Simulation summary

AgLa2F8(010) surface [#12], 16.9 Å film | HISS | calculated band gap: 0.0 eV
Zn4Zr5Sc(110) surface [#123], 9.2 Å film | HSE06 hybrid DFT | calculated band gap: 0.0 eV
WTi2O6 [P-31m], (10-10) surface, 17.2 Å film | DFT-LDA | calculated band gap: 0.0 eV
AgPt2PdO6 [#65] | r2SCAN meta-GGA | calculated band gap: 0.0 eV
Sn2Al3RhY3 [#189] | HSE06 hybrid DFT | calculated band gap: 0.0 eV
Al4Ni3Rh(110) surface [#123], 4.1 Å film | HSEsol | calculated band gap: 0.0 eV
Sc2SiS, (11-20) film, about 7 Å thick ({110} on the underlying cubic axes), with In for the outermost Sc | r2SCAN meta-GGA | calculated band gap: 0.0 eV
BiSrNa(10-10) surface [#189], 21.6 Å film | LAK | calculated band gap: 0.4 eV